Simulation summary

Calculations on the reaction O-[C4H12NSi]* + Ru(acac)3 → O-Ru(acac)2* + [C4H12NSi]acac (Ru(acac)3 = tris(acetylacetonato)ruthenium) at a full inhibitor layer of bis(dimethylamino)dimethylsilane (bound by SiMe2(NMe2)2 + H* → SiC4H12N* + C2H7N; 0.7 per nm²) on methylated amorphous SiO$_{2}$ with 2.8 × 10¹⁴ Si-CH$_{3}$/cm² and 1.4 × 10¹⁴ OH/cm² (SiOCH model) (lateral cell area: 1.45 nm²) with optB88-vdW//r2SCAN+rVV10 (remark: not checked against measurements; a higher saddle may lie on the way; crowded by its periodic images; one patch of a glass that a learned potential made; the slab may have a lower form) yield an activation barrier relative to the adsorbed state of 3.64 eV.